Formula, Symmetry, System, Method, Remark, Result
"AbC CbA-stacked PtSSe/ZrS2 heterobilayer with PtSSe on top, ordered Se-Pt-S from the bottom", -, "stacking notation starts at the bottom, capitals mark anions, common in-plane lattice imposed on the layers", rev-vdW-DF2, not checked against measurements; sensitive to the choice of valence shells, energy relative to AbC AcB stacking 75.53 meV per unit cell; interlayer spacing between the facing atomic planes 3.556 Å
gas-phase conversion of Nb(OH)3Cl2 to Nb(OH)4Cl via protonolysis by H2O with release of HCl, -, -, CCSD(T)//ωB97X-D3(BJ), the same calculation in ωB97M-V missed its lab check on transition metals' reaction enthalpies, reaction enthalpy at 298 K 12.5 kJ/mol
ordered Hf0.5Zr0.5O2, Pc, "defect pair of tantalum replacing hafnium and an oxygen vacancy, polar orthorhombic phase, Hf and Zr in alternate (001) planes, charge -2, spin 1/2, on the O site with 1 Hf and 2 Zr at a mean 2.11 Å, about C1 symmetry, nucleus: Hf with 7 O at 2.05 to 2.27 Å, 3.45 Å from the atom with the most spin", DD-PBE0 on HSE06 geometries, hardly checked against measurements for such a metal; the isotropic part lacks core polarization, isotropic ¹⁷⁷Hf hyperfine coupling a 6.37 MHz; axial ¹⁷⁷Hf hyperfine coupling b (A∥ = a + 2b) 0.18 MHz
an extra Zn atom in amorphous ZrSiO4, -, "charge +1, Fermi level at mid-gap, mean over cells' lowest sites", HSE06 on r2SCAN geometries, not checked against measurements; a learned potential made the glass; charge or spin leaves the guest in some cells, solution energy (against a free Zn atom) -0.74 eV
a-InGaZnO4 obtained at a quenching rate of 270 K ps⁻¹, -, O vacancy holding two H (charge +2), r2SCAN, not checked against measurements; a learned potential made the glass; with the core hole its sign may differ; some sites include a lasting rearrangement of the glass, "scatter (1σ) of the initial-state O 1s binding-energy shift (among 8 sites, each averaged over the O other than a hydroxyl's within 4 Å of the defect, relative to the same atoms without it) 0.10 eV"
adsorbate-free Mo(110), -, "band of the Si-H stretch of SiH bonded to four Mo (one mode per cell) at the reacting site after the step SiH3* → SiH2* + H* (earlier: SiH4 dissociates at its bond to H), simulation cell of 1.1 nm²", r2SCAN+rVV10, not checked against measurements; the product may have lower forms, "infrared intensity (per cell, field normal to the surface) 34 km/mol"
osmium silicide OsSi, Pm-3m, "freestanding (110) thin film (t = 1.25 nm), at 300 K, for charge transport in the [001] direction in a slab of 6 atomic planes", PBEsol + non-self-consistent spin-orbit coupling on rescaled r2SCAN geometries, not checked against measurements, ballistic conductance per width (Fermi level shifted by -0.2 eV) 11.3 G₀/nm; ballistic conductance per width (Fermi level shifted by -0.1 eV) 11.2 G₀/nm; ballistic conductance per width (Fermi level shifted by +0.1 eV) 10.5 G₀/nm; ballistic conductance per width (Fermi level shifted by +0.2 eV) 9.37 G₀/nm
α-cristobalite SiO2(101) with 4.9 single silanols per nm², -, "band of the bend of OH bonded to Si (mixed with the Si-O stretch of OH bonded to Si; motion of the slab's own bonds; the lower in wavenumber of 2 such; one mode per cell), 1.6 nm² cell", HSE06-D3(BJ), not checked against measurements, "infrared intensity (per cell, field normal to the surface) 780 km/mol"
Rh, Fm-3m, "C-N pair (interstitial C and interstitial N), 108-site supercell, 4.67 Å apart, sharing no host neighbours, C beside 6 Rh, N beside 6 Rh", r2SCAN, -, change in the relaxation volume on pairing -0.1 Å³; largest displacement of a host atom 0.11 Å; Bader charge of C -0.55 e; shortest C-Rh distance 1.99 Å; Bader charge of N -0.88 e; shortest N-Rh distance 1.99 Å
amorphous phase of In-Ga-Zn-O with 1:3:6 cation stoichiometry, -, "O atom (bonded to 1 Ga and 2 Zn; 3.12 Å from the defect) at an O vacancy holding one H (charge +1; as H on metal; the missing O was bonded to 1 Ga and 3 Zn; nearest metals Zn at 1.7 Å, Zn at 2.1 Å, Ga at 2.7 Å, Zn at 2.7 Å and Ga at 3.5 Å)", HSE06 on r2SCAN geometries, such values missed their lab check; a learned potential made the glass, quadrupole coupling C_Q of ¹⁷O 3.69 MHz
"ZrSSe-on-SnSe2 bilayer, with the ZrSSe layer ordered Se-Zr-S upward, going from AbC AbC to AbC BcA stacking by sliding", -, "stacking notation starts at the bottom, capitals mark anions, common in-plane lattice imposed on the layers", r2SCAN+rVV10, not checked against measurements, interlayer binding energy (in AbC AbC stacking) 16.96 meV/Å²; sliding barrier (out of AbC AbC stacking) 22.59 meV per unit cell; sliding barrier per area (out of AbC AbC stacking) 1.833 meV/Å²; sliding barrier (out of AbC BcA stacking) 8.28 meV per unit cell; peak interlayer shear stress (out of AbC AbC stacking) 369 MPa
monoclinic HfO2, -, "technetium replacing hafnium, charge -1, spin 1, about C1 symmetry, nucleus: O with 2 Hf at 2.03 to 2.10 Å and 1 Tc at 2.09 Å, 2.09 Å from the atom with the most spin", r2SCAN on HSE06 geometries, -, quadrupole coupling eQVzz/h of ¹⁷O -2.83 MHz; net spin on the atom (in its Voronoi cell) 0.042 electrons
TiTaN2, I41/amd, "O trapped at a vacancy of Ta, O next to 1 Ti and 2 Ta and 3 N, one Ti atom moved from its own site to a site of Ta, including the vacancy's formation, O taken from H2O with release of H2, removed Ta referred to the pure element", PBEsol on rescaled r2SCAN geometries, "not checked against measurements; the real crystal is probably full of vacancies, unlike this ideal one", solution energy (without zero-point energy) 3.38 eV; solution energy (with zero-point energy from r2SCAN) 3.19 eV
gas-phase conversion of MoH2Cl2 to MoH3Cl via protonolysis by H2 with release of HCl, -, -, collision-limit rate theory on r2SCAN-D4//ωB97X-D3(BJ), "the same calculation in ωB97M-V missed its lab check on rates; no saddle was found, and the real rate may be far lower", "log10 of an upper bound on the rate constant in cm³ molecule⁻¹ s⁻¹ (100 °C, high-pressure limit) -29.2; log10 of an upper bound on the rate constant in cm³ molecule⁻¹ s⁻¹ (200 °C, high-pressure limit) -24.8; log10 of an upper bound on the rate constant in cm³ molecule⁻¹ s⁻¹ (300 °C, high-pressure limit) -21.9; log10 of an upper bound on the rate constant in cm³ molecule⁻¹ s⁻¹ (400 °C, high-pressure limit) -19.9"
clean h-La2O3(0001) surface, -, "O atom (bonded to H and C, and to La of the surface; donating an H bond to O) of intact adsorbed MeOH, 0.83 nm⁻² coverage", HSE06 ΔSCF on r2SCAN+rVV10 geometries, "its lab check passed, but had no case like this; at best metastable, as a reacted form is lower; a little less sure, as it converged slowly", "core-level O 1s binding energy (from the vacuum level of the adsorbate-free surface, calibrated to one measured line) 537.08 eV"
bare TiO2(110) in the rutile structure, -, "ordered monolayer of the alcohol C12H26O (R-OH → RO* + H*, R = dodecyl, H* on a surface anion), 3.49 molecules/nm², 2 per cell", r2SCAN+rVV10 on rev-vdW-DF2 geometries, "not checked against measurements; sensitive to the slab's thickness; protons moved, so the layer isn't quite the equation's product", "reaction energy per molecule (from the uncoated surface and the gas, negative if favourable) -2.27 eV"
ordered GeSe0.75S0.25, P-1, "nitrogen replacing selenium, ordered compound, not a random alloy, Wyckoff site 2i, 3 × Ge at d_avg = 2.56 Å", DD-RSH-CAM, may be too deep; a lower state may be missing; this method missed its lab check on levels, emission width at 300 K (electron capture at charge 0) 0.29 eV
polar orthorhombic Hf0.5Zr0.5O2 (space group Pca2₁), -, "(011) thin film, in-plane biaxial strain +1%, one Hf16Zr16O64 quasirandom supercell, homogeneous ferroelectric switching along the polar/spacer layer-exchange path", r2SCAN, not checked against measurements, switching barrier 63.0 meV per formula unit; spontaneous polarization (half the charge switched along c) 49.1 μC/cm²
MoCl5 adsorbate on tetragonal MoSi2(112) (Si termination) precovered with N(CH3)2 at 3.2 nm⁻², -, A = 1.24 nm², rev-vdW-DF2, -, shortest bond from adsorbate Mo to surface Si 2.72 Å; shortest bond from adsorbate Cl to surface Si 2.25 Å; longest Mo-Cl bond length within the adsorbate 2.50 Å
alpha-Al2O3, -, "defect pair of chlorine replacing oxygen and silicon replacing aluminum, charge 0, C1 symmetry, atom: the defect's Si, with 3 O as neighbours", PBEsol at r2SCAN's lattice, -, "single-atom (Einstein) wavenumber (stiffest axis, with all other atoms held) 526 cm-1"
adsorbate-free Cu(111), -, "band of the C-C stretch of CH bonded to two C and Cu (mixed with the C-C stretch of CH bonded to two C; the lower in wavenumber of 2 such; one mode per cell) at the reacting site after the step RuCp2 → Ru(C5H5)* + C5H5*, simulation cell of 0.9 nm²", r2SCAN+rVV10, the product may have lower forms, mean length of the stretching bonds 1.428 Å; Cartesian force constant between the bond's two atoms (along the bond) 26.1 eV/Å²; share of the named motion in the band 37 %
Ni adatom at the S surface of suspended single-layer Janus 2H-WSSe, -, -, HSE06, such values missed their lab check, transition level above valence band (+1/0) 0.90 eV; transition level below conduction band (+1/0) 1.33 eV; transition level relative to the vacuum level (+1/0) -4.91 eV
M-phase (P21/c) Hf0.5Zr0.5O2 (111) film with 6 layers of metal ions and vacuum on both sides, -, "Hf and Zr in alternate planes, bare, doped with 1 La for Hf and 1 interstitial H per 49 Å² cell, dopants in the second cation layer", r2SCAN+rVV10, this method missed its lab check, segregation energy from the film's middle (negative if favorable) -0.976 eV per La
"layered hexagonal AlN with Zr donors on 6.25% of the cation sublattice and compensating metal-site vacancies on 2.08% of it, flat layers imposed", -, "in-plane lattice fixed to that of wurtzite (0001) at -3% biaxial strain, one Al44Zr3N48 special quasirandom structure", HSE06 on r2SCAN+rVV10 geometries, this method missed its lab check, calculated band gap (counting any defect levels) 3.66 eV